## gaseous BOF, name: fluorooxoboron
binary-encounter-Bethe (BEB) theory on G0W0 levels//ωB97X-D3(BJ) results
remark: not checked against measurements
15 eV total electron ionisation (EI) cross-section: 0.126 Å²
20 eV total electron ionisation (EI) cross-section: 0.731 Å²
30 eV total electron ionisation (EI) cross-section: 1.99 Å²
50 eV total electron ionisation (EI) cross-section: 3.35 Å²
70 eV total electron ionisation (EI) cross-section: 3.88 Å²
100 eV total electron ionisation (EI) cross-section: 4.08 Å²

## gaseous BeH2, name: beryllium dihydride
binary-encounter-Bethe (BEB) theory on G0W0 levels//ωB97X-D3(BJ) results
remark: not checked against measurements
15 eV total electron ionisation (EI) cross-section: 0.534 Å²
20 eV total electron ionisation (EI) cross-section: 1.45 Å²
30 eV total electron ionisation (EI) cross-section: 2.45 Å²
50 eV total electron ionisation (EI) cross-section: 2.98 Å²
70 eV total electron ionisation (EI) cross-section: 2.94 Å²
100 eV total electron ionisation (EI) cross-section: 2.70 Å²